DFT results

| Formula | Case | Functional | Remark | Result |
|---|---|---|---|---|
| gas-phase dissociative ionization e⁻ + Pd(hfac) → Pd + hfac⁺ (rearranged) + 2 e⁻ | hfac: hexafluoroacetylacetonato | ωB97M-V//ωB97X-D3(BJ) | not checked against measurements | Eth (thermochemical, 0 K) 12.77 eV |
| β-Si₃N₄ (0001) facet functionalized with NH₂ at 6.0/nm² and NH at 6.0/nm² | surface N atom (bonded to H and Si, and to Ti of the adsorbate; donating an H bond to N; 0.1 Å above the adsorbate-free surface's top heavy atom) beside the adsorbed product of the step N-H* + Ti(NMe2)4 → N-Ti(NMe2)3* + HNMe2, θ = 0.67 nm⁻² | r²SCAN ΔSCF on r²SCAN+rVV10 geometries | its lab check passed, but had no case like this; the product may have lower forms | N 1s BE (vs. E_vac of the adsorbate-free surface, one-point calibration to experiment) 400.55 eV; ΔEB(N 1s) relative to the substrate line 0.13 eV; N 1s core-level shift excluding final-state screening, relative to the same line of the substrate 0.25 eV; screening component of the substrate-referenced nitrogen 1s binding-energy shift -0.12 eV |